| formula | case | method | remark | result |
|---|---|---|---|---|
| vacuum-separated ZrO₂ (100) slab containing 5 cation planes and constructed from the nonpolar orthorhombic structure (space group Pbcn) | indexed on a 5.0 × 5.6 × 5.2 Å cell, bare | r2SCAN+rVV10 | not checked against measurements; the Pbcn crystal isn't quite a minimum; it may have no barrier to the lower form; only metastable; the k-mesh can miss a band edge | mean electron affinity χ of the two faces, referenced to the bulk conduction band minimum 2.81 eV |
| freestanding anatase-phase (I41/amd) TiO₂ nanosheet with (001) faces and 6 cation layers | 2×2 cell, with 6 H2O taken up on each face per 57 Å² cell | one-shot HSE06 on r2SCAN+rVV10 orbitals and geometries | not checked against measurements; some molecules are loosely bound and turn easily; sensitive to the arrangement of H; one-shot gaps come out too wide in this compound; the k-mesh can miss a band edge | higher-vacuum-level-side electron affinity 2.91 eV; E_vac − E_CBM on the side where the vacuum level is lower 2.85 eV; calculated band gap (counting any surface states) 3.99 eV |